crystal & space group & case & theory & remark & result \\
\hline
orthorhombic Sn$_{2}$BiScSr$_{2}$O$_{9}$ & Cmmm & - & DFT (r2SCAN) & - & directionally averaged hole effective mass (harmonic mean) 1.382 mₑ; median optical excitation energy 7.097 eV \\
orthorhombic mercury dichloride & Cmc2$_{1}$ & constrained to the HgBr$_{2}$ lattice & rev-vdW-DF2 & doubtful & directionally averaged hole effective mass (harmonic mean) 1.635 mₑ \\
Y3GaO6 & Cmc21 & +2% biaxial strain in the (001) plane, other dimensions held & hybrid DFT (HSE06) & doubtful & directionally averaged hole effective mass (harmonic mean) 1.750 mₑ \\
rhombohedral LuScO$_{3}$ & R$\bar{3}$c & - & DFT (r2SCAN) & - & directionally averaged hole effective mass (harmonic mean) 0.866 mₑ \\
monoclinic SnCa$_{2}$Sr$_{4}$GeS$_{8}$ & C2/m & - & DFT-PBEsol & - & directionally averaged hole effective mass (harmonic mean) 0.697 mₑ \\
monoclinic C$_{4}$H$_{8}$N$_{2}$S$_{2}$ & C2/c & at a pressure of 2 GPa & rVV10 & - & directionally averaged hole effective mass (harmonic mean) 2.403 mₑ \\
tetragonal Au$_{2}$K$_{3}$Br$_{5}$ & I4/mmm & - & rSCAN & - & directionally averaged hole effective mass (harmonic mean) 1.787 mₑ \\
trigonal AgScSe$_{2}$ & P$\bar{3}$m1 & (10$\bar{1}$0) in-plane biaxial strain of +1.5% & DFT (r2SCAN) & - & directionally averaged hole effective mass (harmonic mean) 0.301 mₑ; energy relative to the unstrained structure 3.202 meV per atom; avg. in-plane stress (+ = tension) 1.572 GPa \\
orthorhombic C$_{2}$H$_{2}$N$_{2}$Se & Pnma & - & r2SCAN-L & doubtful & directionally averaged hole effective mass (harmonic mean) 3.322 mₑ \\
monoclinic C$_{9}$H$_{9}$ClO$_{3}$ & P2$_{1}$ & at a pressure of 2 GPa & DFT (r2SCAN) & - & directionally averaged hole effective mass (harmonic mean) 2.042 mₑ \\
rhombohedral BiFeO3 & R3c & +3.6% shear strain between [0001] and [11-20] & r2SCAN+rVV10 & doubtful & directionally averaged hole effective mass (harmonic mean) 1.710 mₑ \\
rhombohedral BeNaKGeCl$_{6}$ & R3 & (0001) in-plane biaxial strain of -2% & DFT (r2SCAN) & doubtful & directionally averaged hole effective mass (harmonic mean) 4.374 mₑ \\